Calculated properties

[r2SCAN-D4/SMD//B3LYP-D4 with no outer waters] the aqueous conversion of [Fe(C3H2O4)2(H2O)2]⁻ (octahedral, sextet, ligand bound by 4 carboxyl O) to [Fe(C3H2O4)2(H2O)3]⁻ (octahedral, sextet, ligand bound by 3 carboxyl O), balanced by liquid water; ligand, in any protonation state: malonate (remark: not checked against measurements): standard Gibbs energy change at 25 °C = 30.7 kJ/mol
[r2SCAN-D4/SMD//B3LYP-D4 with no outer waters] aqueous [SnF(OH)3(H2O)2] (oct, singlet) → [SnF(OH)3(H2O)] (TBP, singlet) conversion, any H2O consumed or released counted as liquid water (remark: not checked against measurements): standard Gibbs energy change at 25 °C = 16.6 kJ/mol